Simulation summary

Mg9GdPb4 [I4/mcm] by PBE+U → formation energy 0.0 eV/atom
Y2Sc4InN7 [R3m] by PET-MAD-S 1.6 (machine-learned potential) → formation energy -1.8 eV/atom
Pt3PdGe2Si2 [Pm] by DFT (PBEsol) → formation energy -0.6 eV/atom
Pb4S2SeTe [Pm] by SevenNet-l3i5 (machine-learned potential) (remark: doubtful: it includes the strain energy of another functional's geometry) → formation energy -0.5 eV/atom